Calculated properties

Within ωB97M-V/SMD//B3LYP-D4, Sc–N bond cleavage in ScCl₂(H₂O)-NHSc(OH)₂(H₂O) (a cluster model of ScN) by HF in aqueous solution (3 extra explicit H2O, [etchant] = 1 M, incoming ligand coordinates to the metal first) (remark: this method missed its lab check; includes the metal's uptake of water; the metal may hold too few waters; forms with a further bridge, which can be much lower, were left out) is found to have a Gibbs energy of the reactant complex relative to the separated reactants (25 °C) of -104.8 kJ/mol, a Gibbs energy of the first transition state relative to the separated reactants (Sc-F forms, 25 °C) of -79.9 kJ/mol, a Gibbs energy of the intermediate relative to the separated reactants (with the bond whole and a new group other than water on the metal, 25 °C) of -152.3 kJ/mol, a Gibbs energy of the second transition state relative to the separated reactants (Sc-N breaks and 2 H transfers, 25 °C) of -80.4 kJ/mol and a Gibbs energy of the product complex relative to the separated reactants (25 °C) of -197.8 kJ/mol.
Within HSE06 ΔSCF, an O atom (bonded to 1 Si at 1.63 Å and 1 Zr at 1.94 Å with an angle of 130°; 3.1 Å from the defect's centre; 2.2 Å into the amorphous SiO2 from the SiO2/Hf0.5Zr0.5O2 interface nearest the channel's lower face) at interstitial H (charge -1; 2.5 Å into the amorphous SiO2 from the SiO2/Hf0.5Zr0.5O2 interface nearest the channel's lower face) in a stack of Si(001)/SiO₂/Hf₀.₅Zr₀.₅O₂ stack (remark: atoms' shifts narrowly missed their lab check; one small model of the interface; atoms move off their sites) is found to have a core-level O 1s binding-energy shift (relative to the mean line inside the amorphous SiO2 on the channel's upper face without the defect) of -1.45 eV.
An In atom (bonded to 6 O; 2.74 Å from the defect) at interstitial H (charge -1; as H on metal; nearest metals In at 1.8 Å, Ga at 2.1 Å, In at 2.7 Å, In at 2.9 Å and In at 3.3 Å) in In-Ga-O in the amorphous phase (In:Ga at. ratio 3:1) was studied in HSE06 on r2SCAN geometries (remark: such values missed their lab check, which had only other elements; a learned potential made the glass; usually not the lowest form at this charge), where its quadrupole coupling C_Q of ¹¹⁵In equals 326 MHz.
Within r2SCAN on r2SCAN+rVV10 geometries, an O atom (in a molecule with no bond to the surface; bonded to H and O; donating an H bond to N; one of 2 alike) of intact adsorbed H2O2 on β-Si3N4(0001) with 6.0 NH2 and 6.0 NH per nm² (coverage 0.67 per nm²) (remark: less sure, as electrons probably drifted into a level that the hole pulls down) is found to have a Bader charge of O (with the core hole, counting its charge) of -0.39 e and an adsorbate's gain of Bader electrons with the core hole (which overstates the charge transfer) of 0.29.
Si on Hf's site next to W on Hf's site in HfZrO4 (Pc) (polar orthorhombic phase, Hf and Zr in alternate (001) planes, charge 0, spin 1, about C1 symmetry, nucleus: Zr with 7 O at 2.11 to 2.30 Å, 3.36 Å from the atom with the most spin) was studied in DD-PBE0 on HSE06 geometries, where its net spin on the atom (in its Voronoi cell) equals 0.010 electrons.
Within r2SCAN+rVV10, a Cl atom (bonded to Ti; one of 3 alike) of intact adsorbed TiCl4 on fluorinated monoclinic HfO2(-111), with 18.3 F per nm² (coverage 0.76 per nm²) (remark: the surface is metastable, as it has a lower form; partly dissociated, with a bond stretched by over 18%; a bond of the surface opens) is found to have a bond length Cl-Ti of 2.18 Å and a height above the adsorbate-free surface's top heavy atom of 2.9 Å.
Within DFT-r2SCAN, the Al-Mg pair (Al_{Zn}–Mg_{Zn}) in OZn (charge +1, Cs symmetry, local vibrational mode: the 5th highest of 9, in a phonon gap) (remark: its lab check passed, but had no case like this) is found to have an isotope shift of the harmonic wavenumber (²⁶Mg in place of ²⁴Mg at the defect's Mg) of -2.8 cm-1 and an isotope shift of the harmonic wavenumber (¹⁸O in place of ¹⁶O at an O 1.79 Å from the defect's Al) of -4.2 cm-1.
the aqueous-phase attack of the HF₂⁻ ion that cleaves the Si–N bond of Si(NH₂)₂(OH)-NHSiH₃ (a cluster representing silicon nitride) (4 additional explicit water molecules, 1 M etchant, associative mechanism) was studied in PBE0-D3(BJ)/SMD//B3LYP-D4 (remark: this method missed its lab check), where its Gibbs energy of the reactant complex relative to the separated reactants (25 °C) equals 1.0 kJ/mol, its Gibbs energy of the first transition state relative to the separated reactants (Si-F forms, 25 °C) equals 31.8 kJ/mol, its Gibbs energy of the first intermediate relative to the separated reactants (adduct, 25 °C) equals -32.9 kJ/mol, its Gibbs energy of the second transition state relative to the separated reactants (H transfer, 25 °C) equals 31.0 kJ/mol, its Gibbs energy of the second intermediate relative to the separated reactants (adduct, 25 °C) equals 29.1 kJ/mol and its Gibbs energy of the third intermediate relative to the separated reactants (adduct, 25 °C) equals 8.4 kJ/mol.
The Mg-N pair (Mg_{Zr}–N_{O}) in monoclinic O₂Zr (P2₁/c) (charge 0, spin 1/2, on the O site with 3 Zr at a mean 2.09 Å, about C1 symmetry, nucleus: Zr with 6 O at 2.05 to 2.31 Å and 1 N at 2.26 Å, 2.26 Å from the atom with the most spin) was studied in PBEsol on HSE06 geometries (remark: the isotropic part lacks core polarization), where its axial ⁹¹Zr hyperfine coupling b (A∥ = a + 2b) equals 0.44 MHz.
Within PBEsol ΔSCF on r2SCAN geometries, a Ti-for-In substitution (Ti_{In}) in InP (charge +1, atom: In with 4 P at 2.55 to 2.61 Å, 4.2 Å from the defect) (remark: such values missed their lab check, which had only other elements; one k-point can split like atoms by about 0.3 eV) is found to have a core-level In 3d binding-energy shift (relative to the perfect crystal) of 0.24 eV.
Within DFT-r2SCAN, Zn_Hf defect near the interface between amorphous HfO₂ and the amorphous InGaZnO₄ beneath it (interface 2, depth 5.5 Å into a-HfO₂, 7 oxygen neighbors) (remark: one site in one model; a metastable level in HSE06; the same calculation in HSE06 missed its lab check) is found to have a transition level above valence band of amorphous InGaZnO4 (-1/-2) of 0.69 eV.
Within transition-state theory on RPBE//r2SCAN+rVV10, the reaction Bi(CH3)3(g) → Bi(CH3)2* + CH3* (dissociative adsorption; Bi(CH3)2 goes to the As atom and CH3 to the In atom) at two bonded surface atoms (bare In and bare As) on clean (110) surface of InAs (slab model with a 1.57 nm² lateral cell) (remark: r2SCAN+rVV10 missed its lab check on barriers; a higher saddle may lie on the way; a lower path may exist) is found to have a log10 of the rate of crossing the barrier in s⁻¹ (from the gas at 1 Torr, per free site, 400 °C) of -10.4, a log10 of the rate of crossing the barrier in s⁻¹ (from the gas at 1 Torr, per free site, 550 °C) of -8.4 and a log10 of the rate of crossing the barrier in s⁻¹ (from the gas at 1 Torr, per free site, 700 °C) of -7.0.
The reaction Ge-S + HCl → Ge-Cl + H-S of one molecule with one Ge-S bond in amorphous-phase GeS₂ (single 2.34 Å bond picked for low TS energy, attacked Ge 2-fold coordinated by S, leaving S 2-fold coordinated by Ge, bond angle at that S 83°) was studied in rev-vdW-DF2 on r2SCAN+rVV10 geometries (remark: barely checked against measurements; a learned potential made the glass; probably about 0.2 eV too low, to judge by coupled cluster on molecules), where its transition-state energy (relative to the free gas and the empty glass) equals 0.07 eV and its activation barrier (from the molecule's lowest state beside the bond) equals 0.17 eV.
Within HSE06 on r2SCAN geometries, a Ga atom (bonded to 4 O; to 5 O without the defect; 2.12 Å from the defect) at an O vacancy (charge +2; the missing O was bonded to 2 In and 1 Ga; nearest metals Ga at 2.1 Å, In at 2.2 Å, In at 2.3 Å, In at 3.1 Å and Zn at 3.4 Å) in amorphous In-Ga-Zn oxide (In:Ga:Zn = 3:1:1) (remark: such values missed their lab check; a learned potential made the glass) is found to have a quadrupole coupling C_Q of ⁷¹Ga of 9.5 MHz.
Within DFT-r2SCAN, Ag substituting for Si at the coincidence interface of Si-terminated CoSi2(111) with β-Si3N4(0001) (one solute atom per 0.49 nm², matched at 4:1 surface cells, rotated by 0°, Si3N4 strained by -1.2% and -1.2%) (remark: not checked against measurements; an idealized interface, with no sites tried inside the Si3N4; depends on the coverage, as the cell is narrow) is found to have a segregation energy from a substitutional site in bulk CoSi2 (negative if bound) (most stable site) of -0.56 eV.
A Co-for-Al substitution (Co_{Al}) in rhombohedral perovskite AlLaO₃ (most stable geometry for each charge state) was studied in DFT-HSE06 (remark: rough, as the host's stress is far from linear; the supercell may bias an open shell's anisotropy; a doubtful electronic state; not checked against measurements), where its transition level above the valence band top at a hydrostatic volume change of -1.5% (0/-1) equals 2.817 eV, its transition level above the valence band top at a hydrostatic volume change of +1.5% (0/-1) equals 2.465 eV, its transition level above the valence band top at +2% biaxial strain in the (001) plane (0/-1) equals 2.155 eV, its transition level above the valence band top at -1% strain under uniaxial stress along [100] (0/-1) equals 2.592 eV and its transition level above the valence band top at +1% strain under uniaxial stress along [100] (0/-1) equals 2.563 eV.
Rh(acac)(CO)₂* → Rh(acac)(CO)* + CO* on Rh(211) with 5.6 Al per nm² preadsorbed (1.78 nm² cell, acac: acetylacetonate) was studied in harmonic transition-state theory on rev-vdW-DF2 (remark: this method missed its lab check on clean surfaces' barriers; it may split as it lands; may be too fast, as any rise to the separated fragments isn't counted), where its log10 of the forward rate constant in s⁻¹ (200 °C) equals 10.7, its log10 of the forward rate constant in s⁻¹ (300 °C) equals 11.0 and its log10 of the forward rate constant in s⁻¹ (400 °C) equals 11.3.
Within RPBE-D3//r2SCAN+rVV10, adsorbed CF₂ on a hydroxylated α-Al₂O₃(0001) slab with 5.1 terminal OH and 5.1 bridging OH per square nanometre (non-dissociative adsorption, θ = 0.73 nm⁻²) (remark: not checked against measurements; at best metastable, as a reacted form is lower in r2SCAN+rVV10; a bond of the surface opens) is found to have an adsorption energy (negative if bound) of -0.73 eV.
The reaction Zn-O + HCl → Zn-Cl + H-O of one molecule with one Zn-O bond in amorphous InGaZnO4 (at one 1.95 Å bond picked as typical, with the attacked Zn bonded to 4 O, and the leaving O to 2 Zn and 2 In at angles of 93°, 93° and 127° to the bond, before the molecule comes) was studied in r2SCAN+rVV10 (remark: a learned potential made the glass), where its Bader charge of the attacked Zn equals 1.31 e and its Bader charge of the leaving O equals -1.27 e.
a short-circuited Ru(0001)/Hf₀.₅Zr₀.₅O₂(111)/Ru(0001) capacitor with a polar Pca2_1 film (6 cation planes thick, ordered alloy, hcp Ru strained to fit the film, abrupt single-domain model, polarization counted from cubic fluorite, with Ta in place of the metal of the electrode's first plane at its top interface, polarized toward the top interface, at the interface that the polarization points toward) was studied in r2SCAN+rVV10 (remark: not checked against measurements; the film became distorted at an interface), where its distance from the film's outermost cations to the electrode's first plane equals 2.74 Å, its buckling of the electrode's first plane equals 0.55 Å, its Bader charge of the nearer half of the electrode equals 2.10 e/nm², its mean Bader charge of the film's outermost O equals -1.37 e and its greatest height of the film's O beyond its outermost cations equals 1.28 Å.
an extra Ta atom in amorphous Si2N2O (charge +2, Fermi level at mid-gap, mean over cells' lowest sites) was studied in DD-PBE0 on r2SCAN geometries (remark: not checked against measurements; a learned potential made the glass; the guest binds to a flaw of the glass in some cells), where its solution energy (against a free Ta atom) equals -4.83 eV.
Within ωB97M-V/SMD//B3LYP-D4 with no outer waters, [Cr(C₂H₅O₇P₂)(H₂O)₄] dissolved in water (octahedral, quartet, ligand bound by 2 phosphoryl O, protonated at alcohol O and phosphoryl O; ligand, in any protonation state: 1-hydroxyethane-1,1-diphosphonate) is found to have an intrinsic atomic orbital charge on Cr of 1.54 e, an intrinsic atomic orbital charge on the 1-hydroxyethane-1,1-diphosphonate ligand of -2.10 e, a mean intrinsic atomic orbital charge per water ligand of 0.14 e, an intrinsic atomic orbital charge on the most positive H of 0.446 e and a spin population on Cr of 2.91.
CH₂ on the hfac-covered Ir(111) surface (1.9 hfac nm⁻²) (1.61 nm² cell, hfac: hexafluoroacetylacetonate) was studied in rev-vdW-DF2, where its shortest bond from adsorbate C to surface Ir equals 2.07 Å and its C-H bond length within the adsorbate equals 1.10 Å.
An In atom (neighbours O at 2.12, 2.17, 2.18, 2.26 and 2.31 Å; H at 1.94 Å; nearest metal Zn at 3.22 Å; 1.94 Å from the defect) at interstitial H (charge -1; as H on metal; nearest metals In at 1.9 Å, In at 2.0 Å, In at 2.9 Å, In at 3.1 Å and In at 3.3 Å) in amorphous In-Zn oxide (In:Zn = 5:1) was studied in r2SCAN ΔSCF (remark: not checked against measurements; a learned potential made the glass; usually not the lowest form at this charge; includes a lasting rearrangement of the glass; without the cell's charged background, about 0.2 eV higher per unit of positive charge), where its core-level In 3d binding-energy shift (relative to its element's mean in the defect-free film) equals 0.11 eV.
P diffusing interstitially in orthorhombic IrSi (Pnma) (resting configuration: P on an Si site, Si pushed out, highest-energy saddle for in-plane (001) diffusion, P bonded to 1 Si and 4 Ir, Si atoms shifted from lattice positions) was studied in DFT-r2SCAN (remark: rough, from a coarse k-mesh), where its relaxation volume equals 19.3 Å³.
The Se-Sn pair (Se_{Si}–Sn_{Si}) in Si (charge +1, spin 1/2, about C3v symmetry, nucleus: Sn with 3 Si at 2.52 Å and 1 Se at 2.71 Å, part of the defect, 4.15 Å from the atom with the most spin) was studied in DFT-HSE06 (remark: probably depends on the cell's size; the isotropic part lacks core polarization), where its isotropic ¹¹⁹Sn hyperfine coupling a equals -2.43 MHz and its axial ¹¹⁹Sn hyperfine coupling b (A∥ = a + 2b) equals -49.2 MHz.
Within rev-vdW-DF2, an ordered monolayer of the thiol C18H38S (R-SH → RS* + ½ H2, R = octadecyl) on unpassivated θ-TaN(0001), Ta-terminated (molecules packed at 5.38 per nm², 2 to a cell) (remark: not checked against measurements; the uncoated surface has a lower, rebuilt form) is found to have a reaction energy per molecule (from the uncoated surface and the gas, negative if favourable) of -4.15 eV and a reaction energy per area (from the uncoated surface and the gas, negative if favourable) of -22.3 eV/nm².
Within r2SCAN with HSE06 band edges, a C-for-Zn substitution (C_{Zn}) in orthorhombic ordered Mg₀.₅Zn₀.₅O (Pmc2₁) (ordered alloy, elemental reference states for all atomic chemical potentials) (remark: not checked against measurements) is found to have a formation energy with Fermi level in mid gap of 3.11 eV and a most stable charge with Fermi level in mid gap of 2 e.
A surface Cu atom (bonded to H and 9 Cu, and to Al of the adsorbate; 0.1 Å above the adsorbate-free surface's top heavy atom) beside the adsorbed product of the step AlHMe2 → AlMe2* + H* on clean Cu(111) (surface concentration Γ = 1.14 nm⁻²) was studied in PBEsol ΔSCF on r2SCAN+rVV10 geometries (remark: its lab check passed, but had no case like this; the product may have lower forms), where its core-level Cu 2p3/2 binding energy (from the Fermi level, calibrated to one measured line) equals 933.02 eV and its core-level Cu 2p3/2 binding-energy shift (relative to the substrate's own line) equals 0.21 eV.
the first intermediate in the aqueous cleavage of the Si-Ge bond of Si(GeH3)(OH)F-GeH3 (a cluster model of SiGe) by HF (3 further explicit waters, etchant at 1 mol/L, associative path; at this point: adduct) was studied in ωB97M-V/SMD//B3LYP-D4, where its Si-Ge Wiberg bond order (bond to the leaving group) equals 0.90, its intrinsic atomic orbital charge on the central Si equals 1.25 e and its intrinsic atomic orbital charge on the leaving Ge equals 0.15 e.
Within r2SCAN+rVV10//rev-vdW-DF2, the reaction SiCl2OCH3* → SiClOCH3* + Cl* on Si-terminated HfSi(210) (axes b < c < a) (remark: the same calculation in rev-vdW-DF2 missed its lab check) is found to have an activation barrier from the adsorbed reactant of 0.09 eV.
an O vacancy near the interface of SiO₂ on relaxed Si₀.₂₅Ge₀.₇₅(001) (interface 1, depth 3.1 Å into a-SiO₂, 2 silicon neighbors) was studied in DFT-HSE06 (remark: one site in one model), where its net spin moment (charge state +2) equals 0.00 μB and its shortest distance across the vacancy, Si-Si (charge state +2) equals 4.80 Å.